Simulation summary

Crystal; Case; Method; Remark; Result
amorphous InGaZnO4 with 6.9 OH per nm²; "band of the bend of OH bonded to two Zn (the lower in wavenumber of 2 such; one mode per cell) at the reacting site before the step O-H* + Si(OEt)4 → O-Si(OEt)3* + EtOH, 1.2 nm² cell"; rev-vdW-DF2; "not checked against measurements; one small patch, and a learned potential made the glass; less sure, as it couples to atoms that were held"; out-of-plane IR intensity per cell 13 km/mol
a-SiO2 (4.1 OH/nm²); band of the antisymmetric Mo-Cl stretch of Cl bonded to Mo (one mode per cell) at the reacting site after the step O-H* + (O)2MoCl3* → (O)3MoCl2* + HCl (earlier: MoCl5 binds at O-H and loses Cl as HCl, then the grafted group loses Cl as HCl to another O-H), slab model with a cell area of 1.5 nm²; GGA-PBEsol; "not checked against measurements; one small patch, and a learned potential made the glass; the product may have lower forms; less sure, as it couples to atoms that were held"; out-of-plane IR intensity per cell 14 km/mol
Si(111):H with one H on every atop site; band of the bend of SiH bonded to three Si (2 modes per cell) at the reacting site before the step Si-H* + HfCl4 → Si-HfCl3* + HCl, slab model with a cell area of 1.2 nm²; r²SCAN+rVV10; not checked against measurements; out-of-plane IR intensity per cell 0.0 km/mol
(0001)-oriented β-Si3N4 with 6.0 NH2 and 6.0 NH surface species per nm²; "band of the Si-N stretch of NH2 bonded to Si (mixed with the motion of the slab's own bonds; 7 modes per cell) at the reacting site before the step N-H* + HfI4 → N-HfI3* + HI, slab model with a cell area of 1.5 nm²"; GGA-PBEsol; "not checked against measurements; rough, from few k-points"; sum of the two in-plane components of the infrared intensity per cell 360 km/mol